Simulation summary

r2SCAN+rVV10 run on TiSr2K4P4 [No. 9] finished: distance to the next valence band = 0.00 eV
r2SCAN+rVV10 run on Al2MgSe4 [No. 166] finished: distance to the next valence band = 0.00 eV
r2SCAN+rVV10 run on C4H5O3F3 [No. 5] finished: distance to the next valence band = 0.07 eV
r2SCAN+rVV10 run on C16H20N6O8Zn [No. 2] finished: distance to the next valence band = 0.00 eV
r2SCAN run on Er2DyLi3S6 [No. 12] finished: distance to the next valence band = 0.05 eV
r2SCAN run on zircon-type HoPO4 finished: distance to the next valence band = 0.06 eV
r2SCAN run on SnZr6O2F22 [No. 186] finished: distance to the next valence band = 0.00 eV
r2SCAN+rVV10 run on Sr3Tl2I8 [No. 12] finished: distance to the next valence band = 0.04 eV
r2SCAN+rVV10 run on C16H15BrN2OS2 [P-1] finished: distance to the next valence band = 0.15 eV
r2SCAN run on BaNdGaO4 [P212121] finished: distance to the next valence band = 0.00 eV
r2SCAN+rVV10 run on C16H16O6 [No. 2] finished: distance to the next valence band = 1.14 eV
r2SCAN+rVV10 run on C18H17NO [No. 2] finished: distance to the next valence band = 0.00 eV
r2SCAN run on BiCuHfS4 [Imma] finished: distance to the next valence band = 0.02 eV
r2SCAN run on InBa2TlO5 [No. 46] finished: distance to the next valence band = 0.48 eV
r2SCAN run on Rh2PbLi2O6 [No. 12] finished: distance to the next valence band = 0.17 eV
r2SCAN run on Cu3LaS3 [No. 162] finished: distance to the next valence band = 0.00 eV
r2SCAN+rVV10 run on ZrPbAg2Cl8 [No. 2] finished: distance to the next valence band = 0.16 eV
r2SCAN run on ordered Ba0.8Ca0.2ZrO3 [No. 123] finished: distance to the next valence band = 0.00 eV
r2SCAN+rVV10 run on Ca4AsI5 [No. 12] finished: distance to the next valence band = 0.21 eV
r2SCAN run on PaBe2Rb3O6 [No. 164] finished: distance to the next valence band = 0.36 eV
r2SCAN+rVV10 run on K3Pr2AcS6 [C2/m] finished: distance to the next valence band = 0.00 eV
r2SCAN run on AgCaTeF [No. 129] finished: distance to the next valence band = 0.00 eV
r2SCAN+rVV10 run on Cs4BrClF2 [No. 10] finished: distance to the next valence band = 0.04 eV
r2SCAN run on ThLa2PN5 [No. 140] finished: distance to the next valence band = 0.00 eV